Computed values

Formula, Functional, Result
R3m BaTiO3(11-20) on Pm-3m RbAu(110), r2SCAN+rVV10 with HSE06 band edges, ΔEv (BaTiO₃ relative to RbAu) -3.08 eV; ΔEc (BaTiO₃ relative to RbAu) 0.410 eV
tetragonal Cu₂ZnSnS₄ (100) deposited on cubic SrTiO₃ (100), r2SCAN+rVV10 with HSE06 band edges, ΔEv (Cu₂ZnSnS₄ relative to SrTiO₃) 2.43 eV; ΔEc (Cu₂ZnSnS₄ relative to SrTiO₃) 0.424 eV